Computed values

* HfO2 (polar orthorhombic Pca2₁) doped with Gd on 6.25% of the cation sublattice and charge-balanced by vacancies on 1.56% of O sites, Hf30Gd2O63 SQS supercell, one configuration, matched to the polar phase's (001) plane at +2% biaxial strain, own lowest-energy orientation: r²SCAN+rVV10 average Bader charge of Gd 2.20 e, average Bader charge of Hf 2.73 e, average Bader charge of O -1.37 e